With r2SCAN, we obtain for a neutral As vacancy (site 2 of 3) in In3Ga4As7 (R3) (28-atom cell) a mean outward relaxation of the nearest neighbours around the defect of -0.003 Å and a largest displacement of a host atom of 0.606 Å.

With HSE06, we obtain for InGa2AlO6(001) surface (#15) (10.4 Å film) a valence band maximum below the vacuum level of 7.67 eV.

Calculations on Hf4ZrS10 (P-3m1) with mBEEF yield a calculated width of the largest electronic gap close to EF of 1.353 eV and a calculated highest occupied to lowest unoccupied eigenvalue gap of 1.353 eV.

Calculations on a neutral rhodium antisite on the titanium site (next to 4 Pd, 1 Rh and 9 Ti) in Ti4RhPd (#123) (54-atom cell) with HSE06 yield a DOS near EF (about ±0.4 eV) of 0.486 states/eV per atom.